DFT results

- IrPdCuGa (F-43m), (110) surface, 4.2 Å film: BEEF-vdW (remark: doubtful: it includes the strain energy of another functional's geometry) surface energy 1.5 J/m2
- Tl2ZnF4 (I4/mmm), (100) surface, 6.2 Å film: HISS ionization energy 7.1 eV
- Sn2WMo2S10 (Cm): LDA (remark: doubtful: the gap is so narrow that the bands may be inverted) mean electron mass 1.10 m_e
- Sr3PtGa3Ge2 (P-62m), (10-10) facet, 18.6 Å film: N12 (remark: doubtful: it includes the strain energy of another functional's geometry) surface energy 0.8 J/m2
- ScTiTaO6 (P42nm): PBEsol mean electron mass 1.86 m_e
- Ba2N (R-3m), (10-11) surface, 6.7 Å film: SOGGA work function 2.1 eV
- Sc4ZrRu5 (P4/mmm), (110) surface, 6.8 Å film: PBEsol work function 4.4 eV
- Zr2WSi2 (P4/mbm), neutral Zr vacancy (V_Zr), 30-atom cell, from the pure elements: r2SCAN defect formation energy 4.7 eV
- Ta3W5 (P4/mmm): HISS density of states within about 0.2 eV of the Fermi level 0.400 states/eV per atom
- AgAuGa2Se4 (I-4), Si substituting for Ga (site 1 of 2), 1 in 10: r²SCAN+rVV10 calculated widest gap near the Fermi level 0.577 eV, calculated gap between filled and empty levels 0.000 eV
- Pd9Cu2Bi (P4/mmm), Au substitutional on Pd (Au_Pd) (site 2 of 4), 1 in 18: r2SCAN lattice constant a 4.002 Å, lattice constant c 11.45 Å, mean distance from the doped site to its 12 nearest neighbours 2.756 Å, change in volume per atom 0.721 %
- HfZr5P6 (C2/m): r2SCAN lattice constant a 6.461 Å, lattice constant b 11.20 Å, lattice constant c 6.484 Å
- Ga4NAs2Sb (I-42m), C substituting for N, 1 in 4: SevenNet-l3i5 (machine-learned potential) substitution energy 0.7 eV
- MoPt5 (P-62m), (10-10) surface, 4.1 Å film: PBEsol work function 5.5 eV
- Al2Si2P3Br3 (P31m), sheet, 4 layers: sX-LDA calculated smallest direct gap 2.403 eV
- Na4MgSi2Se6 (C2): PBEsol volume 23 Å³/atom